First-principles data

Within r²SCAN with spin–orbit coupling, SnGe3S4 in Pm (remark: The undoped crystal's own electrons and holes change the coefficient by 10 μV/K or more up to 10¹⁸ per cm³ at 900 K, and the second set's often at heavier doping and lower temperature too. Those values hang on the gap, and on giving electrons and holes the same relaxation time. r2SCAN usually makes a gap too narrow. HSE06 gives these bands a gap of 1.45 eV) is found to have an intrinsic carrier density at 600 K of 1.1e+15 per cm³ and an intrinsic carrier density at 900 K of 1.1e+17 per cm³.
MoTe2 in P21/m (at 600 K) was studied in r²SCAN+rVV10, where its κ-weighted median phonon group velocity for transport along the most conductive direction equals 2.2 km/s and its median heat-carrier lifetime in the most thermally conductive direction equals 12 ps.
ZnGeP2 in P-4m2, #115 was studied in DFT (r2SCAN) (remark: signs depend on the cell's orientation), where its piezoelectric charge constant (d15) equals 2.1 pC/N and its piezoelectric charge constant (d31) equals 0.0 pC/N.
W3Se4S2 in P-6m2, #187 was studied in r²SCAN+rVV10, where its heat of formation equals -0.69 eV per atom.